First-principles data

η2-AlCu, substitutional Au on the Cu site (site 3 of 3), 1 in 15
functional: DFT-PBE
mean density of states in a window of roughly ±0.4 eV centred on E_F: 0.181 states/eV per atom

Co3Fe3Ni3Pd2Pt (Pm)
functional: DFT-PBEsol
mean density of states in a window of roughly ±0.4 eV centred on E_F: 1.073 states/eV per atom
near-E_F spin polarization: -48.02 %
maximum local spin moment: 2.764 μ_B

TaWCN (Pmm2)
functional: DFT-r2SCAN
mean density of states in a window of roughly ±0.4 eV centred on E_F: 0.081 states/eV per atom

CRe2 (P63/mmc)
functional: revTPSS
mean density of states in a window of roughly ±0.4 eV centred on E_F: 0.263 states/eV per atom

alpha-WB (I41/amd), (110) surface, 4.4 Å film
functional: DFT (LDA)
mean density of states in a window of roughly ±0.4 eV centred on E_F: 0.447 states/eV per atom

Sn5Ge11 (Pmm2), neutral Sn vacancy (site 1 of 3), 32-atom cell
functional: DFT-PBEsol
mean density of states in a window of roughly ±0.4 eV centred on E_F: 0.228 states/eV per atom

NaCl-type cadmium telluride
functional: DFT-PBEsol
remark: doubtful
mean density of states in a window of roughly ±0.4 eV centred on E_F: 0.366 states/eV per atom

GaZr2 (I4/mcm)
functional: DFT-PBE
mean density of states in a window of roughly ±0.4 eV centred on E_F: 1.026 states/eV per atom